Calculations on CoNi2Cu2 in P-3m1 with DFT (r2SCAN) yield an ωp of 6.95 eV, a root-mean-square Fermi velocity of 5.23 ×10⁵ m/s, a product of resistivity and mean free path of 6.27 ×10⁻¹⁶ Ω m², a lowest free-carrier plasma energy of 6.07 eV, a largest principal plasma frequency of 7.36 eV and a figure of merit ρλ along the optimal transport axis of 5.30 ×10⁻¹⁶ Ω m².

Calculations on Sc6CuIn5 in Cmmm with DFT (r2SCAN) yield an ωp of 3.09 eV, a root-mean-square Fermi velocity of 4.02 ×10⁵ m/s, a product of resistivity and mean free path of 23.6 ×10⁻¹⁶ Ω m², a lowest free-carrier plasma energy of 2.49 eV, a largest principal plasma frequency of 3.45 eV and a figure of merit ρλ along the optimal transport axis of 20.5 ×10⁻¹⁶ Ω m².

Calculations on Ca1 O6 Pt1 Rh1 in P-31c with DFT (r2SCAN) yield an ωp of 0.74 eV, a root-mean-square Fermi velocity of 1.53 ×10⁵ m/s, a product of resistivity and mean free path of 145 ×10⁻¹⁶ Ω m², a lowest free-carrier plasma energy of 0.71 eV, a largest principal plasma frequency of 0.80 eV and a figure of merit ρλ along the optimal transport axis of 115 ×10⁻¹⁶ Ω m².

With DFT (r2SCAN), we obtain for Ga21 Ni10 Yb4 in C2/m an ωp of 3.42 eV, a root-mean-square Fermi velocity of 3.91 ×10⁵ m/s, a product of resistivity and mean free path of 17.4 ×10⁻¹⁶ Ω m², a lowest free-carrier plasma energy of 1.71 eV, a largest principal plasma frequency of 5.31 eV and a figure of merit ρλ along the optimal transport axis of 7.52 ×10⁻¹⁶ Ω m².

Calculations on In2 Pd2 Sn1 in Pmmn with DFT (r2SCAN) yield an ωp of 5.79 eV, a root-mean-square Fermi velocity of 9.68 ×10⁵ m/s, a product of resistivity and mean free path of 14.7 ×10⁻¹⁶ Ω m², a lowest free-carrier plasma energy of 4.60 eV, a largest principal plasma frequency of 6.32 eV and a figure of merit ρλ along the optimal transport axis of 12.4 ×10⁻¹⁶ Ω m².

With DFT (r2SCAN), we obtain for Ni7 Pt2 Rh1 in P-1 an ωp of 4.77 eV, a root-mean-square Fermi velocity of 3.40 ×10⁵ m/s, a product of resistivity and mean free path of 9.08 ×10⁻¹⁶ Ω m², a lowest free-carrier plasma energy of 4.25 eV, a largest principal plasma frequency of 5.40 eV and a figure of merit ρλ along the optimal transport axis of 7.85 ×10⁻¹⁶ Ω m².

With DFT (r2SCAN), we obtain for B4 Ir1 La2 Ru4 in Fmmm an ωp of 3.24 eV, a root-mean-square Fermi velocity of 3.18 ×10⁵ m/s, a product of resistivity and mean free path of 16.1 ×10⁻¹⁶ Ω m², a lowest free-carrier plasma energy of 2.79 eV, a largest principal plasma frequency of 3.52 eV and a figure of merit ρλ along the optimal transport axis of 14.0 ×10⁻¹⁶ Ω m².

With DFT (r2SCAN), we obtain for Al4 Ga3 Ta2 in C2/m an ωp of 3.16 eV, a root-mean-square Fermi velocity of 4.34 ×10⁵ m/s, a product of resistivity and mean free path of 22.7 ×10⁻¹⁶ Ω m², a lowest free-carrier plasma energy of 2.79 eV, a largest principal plasma frequency of 3.59 eV and a figure of merit ρλ along the optimal transport axis of 17.8 ×10⁻¹⁶ Ω m².

Calculations on Cu3 Pt1 Rh1 in C2/m with DFT (r2SCAN) yield an ωp of 4.69 eV, a root-mean-square Fermi velocity of 4.19 ×10⁵ m/s, a product of resistivity and mean free path of 10.6 ×10⁻¹⁶ Ω m², a lowest free-carrier plasma energy of 3.59 eV, a largest principal plasma frequency of 5.84 eV and a figure of merit ρλ along the optimal transport axis of 7.26 ×10⁻¹⁶ Ω m².

Calculations on Nb3 Rh1 in Fm-3m with DFT (r2SCAN) yield an ωp of 4.29 eV, a root-mean-square Fermi velocity of 4.51 ×10⁵ m/s and a product of resistivity and mean free path of 13.1 ×10⁻¹⁶ Ω m².

Calculations on B1 HoS with DFT (r2SCAN) yield an ωp of 7.22 eV, a root-mean-square Fermi velocity of 9.82 ×10⁵ m/s and a product of resistivity and mean free path of 9.75 ×10⁻¹⁶ Ω m².

With r²SCAN+U, we obtain for Ce1 O6 U2 in Immm an ωp of 0.53 eV, a root-mean-square Fermi velocity of 0.91 ×10⁵ m/s, a product of resistivity and mean free path of 173 ×10⁻¹⁶ Ω m², a lowest free-carrier plasma energy of 0.45 eV, a largest principal plasma frequency of 0.64 eV and a figure of merit ρλ along the optimal transport axis of 131 ×10⁻¹⁶ Ω m².